Am₂Al₂SiO₇ (#4)
functional: r2SCAN
formation energy: -3.15 eV per atom

intermetallic CoPd₃ (#139)
functional: r2SCAN
states at the Fermi level per eV per atom of its element (Co 3d): 0.94
states at the Fermi level per eV per atom of its element (Pd 4d): 0.80